We ran DFT (r2SCAN) on cubic RhSi (rhodium monosilicide) (P2$_{1}$3, cubic) (B20 structure, tension along [110], transverse stresses relaxed) and found that its [001] lateral strain at a longitudinal tensile strain of 1% is -0.4 %, its [001] lateral strain at a longitudinal tensile strain of 2.5% is -0.9 %, its [001] lateral strain at a longitudinal tensile strain of 5% is -1.8 %, its [001] lateral strain at a longitudinal tensile strain of 7.5% is -2.6 %, its [001] lateral strain at a longitudinal tensile strain of 10% is -3.3 % and its [001] lateral strain at a longitudinal tensile strain of 10.8% is -3.5 %. When the reaction Ge-O + HBr → Ge-Br + H-O of one molecule with one Ge-O bond in GeO$_{2}$ with an amorphous structure (averaged over 3 representative bonds) is calculated with PBE0-D3(BJ) on r2SCAN+rVV10 geometries (remark: barely checked against measurements; a learned potential made the glass; probably about 0.2 eV too low, to judge by coupled cluster on molecules; at some sites the attacked bond doesn't fully break; at some sites a higher saddle may lie on the way), the relative TS energy ΔE$_{TS}$ (w.r.t. the gas-phase reactant and guest-free glass) is 0.73 eV and the ΔE‡ relative to the molecule's lowest minimum beside the bond is 1.04 eV. When gaseous BMe2(OtBu) (name: (tert-butoxy)dimethylborane) is calculated with binary-encounter-Bethe (BEB) theory on G0W0 levels//ωB97X-D3(BJ) (remark: this method missed its lab check), the σ$_{max}$ (total electron-impact ionization) is 21.5 Å². When As on Si's site next to Sc on Si's site in 4H-SiC (P63mc) (4H polytype, charge 0, on the Si site with 4 C at 1.89 to 1.90 Å and the Si site with 4 C at 1.88 to 1.89 Å, atom: C with 2 Si at 1.85 Å, 1 As at 1.88 Å and 1 Sc at 2.17 Å, 1.9 Å from the defect) is calculated with HSE06 ΔSCF on r2SCAN geometries (remark: such values missed their lab check), the carbon 1s core-electron binding energy minus its value at the same site in the defect-free lattice is -0.15 eV and the C 1s core-level binding energy shift relative to the average over C sites in the perfect crystal is -0.12 eV.